Computed values

Crystal, Symmetry, Case, Functional, Remark, Defect formation energy [eV]
NiGa2Al, P21/m, "neutral Al vacancy, 24-atom cell, from the pure elements", HSE06, doubtful: it includes the strain energy of another functional's geometry, 1.02
TiNbMo2Al12, I4/mmm, "neutral Mo-on-Al antisite (next to 8 Al, 2 Nb and 2 Ti), 32-atom cell, from the pure elements", PBEsol, -, 1.60
CsCl-type PdYb, -, "neutral Pd-site vacancy (V_Pd), 32-atom cell, Pd-rich", PBEsol, -, 1.49
AlN2Ti3, #194, "neutral Al-site vacancy (V_Al), 48-atom cell, from the pure elements", PET-OMat-S (machine-learned potential), -, 2.75
Ca4Ir, #221, "neutral Ca-site vacancy (V_Ca) (2-fold site), 40-atom cell, Ca-rich", PBEsol, doubtful, -0.31
CrFe3Ta4, #123, "neutral interstitial C atom (C_i), 32-atom cell, from the pure elements", PBEsol, -, -0.54
GaPd2SrZn, #119, "neutral Sr-site vacancy (V_Sr), 25-atom cell, from the pure elements", PBEsol, -, 3.60
AuBr3Cs4, #65, "neutral native Cs interstitial (Cs_i), 32-atom cell, from the pure elements", HSE06, -, 1.51
NiVZr, #38, "neutral Ni-site vacancy (v_Ni) (next to 2 Ni, 4 V and 6 Zr), 36-atom cell, from the pure elements", PBEsol, -, 3.04
NbS2Se2Sn, #164, "neutral antisite S on the Se sublattice (S_Se), 24-atom cell, from the pure elements", rVV10, -, -0.48
Se10Sn2TiZr2, #12, "neutral antisite Ti on the Zr sublattice (Ti_Zr), 30-atom cell, from the pure elements", rVV10, -, 0.74
La6OsI10, P-1, "neutral Os-on-I antisite (site 4 of 5), 34-atom cell, from the pure elements", r2SCAN, -, 5.24
La3ScSe8Sr3, #166, "neutral Se-site vacancy (V_Se) (6-fold site), 30-atom cell, from the pure elements", PBEsol, -, 4.71
C2N3Nb3V2, #156, "neutral vanadium-site vacancy (v_V) (next to 3 C and 3 N), 40-atom cell, from the pure elements", SCAN+rVV10, doubtful: it includes the strain energy of another functional's geometry, 4.27
ordered InAs0.5Sb0.5, #26, "neutral interstitial O atom (O_i), 32-atom cell, from the pure elements", LAK, doubtful: it includes the strain energy of another functional's geometry, -1.14
HfTa2Nb2, R-3m, "neutral Ta-on-Hf antisite, 35-atom cell, from the pure elements", optB88-vdW, doubtful: it includes the strain energy of another functional's geometry, -0.13
PdSi2Zr2, #127, "neutral antisite Pd on the Zr sublattice (Pd_Zr), 40-atom cell, from the pure elements", PBEsol, -, 1.63
GaLaSe2, #31, "neutral La-site vacancy (V_La), 32-atom cell, from the pure elements", TM, doubtful: it includes the strain energy of another functional's geometry, 6.20
Ge2Lu2O7, #12, "neutral Lu-site vacancy (V_Lu), 33-atom cell, from the pure elements", r2SCAN+rVV10, -, 16.06
H6PdRb2, #225, "neutral native Rb interstitial (Rb_i), 36-atom cell, from the pure elements", r2SCAN+D3(BJ), -, 0.37
ordered In0.625Ga0.125Al0.25As, #6, "neutral Al-site vacancy (V_Al) (site 1 of 2), 32-atom cell, from the pure elements", LDA, doubtful: it includes the strain energy of another functional's geometry, 3.92
C4MoNTi4, #166, "neutral native N interstitial (N_i), 40-atom cell, from the pure elements", PET-MAD-S 1.6 (machine-learned potential), -, 3.10
ordered Cd0.25Hg0.25Zn0.5Se, #1, "neutral Se-site vacancy (V_Se) (next to 1 Hg and 3 Zn), 32-atom cell, from the pure elements", MACE-MPA-0+D3(BJ) (machine-learned potential), -, 2.11
TaNbW2Se8, P3m1, "neutral Se vacancy (site 1 of 8), 36-atom cell, from the pure elements", PET-OMAD-S (machine-learned potential), doubtful: it includes the strain energy of another functional's geometry, 3.12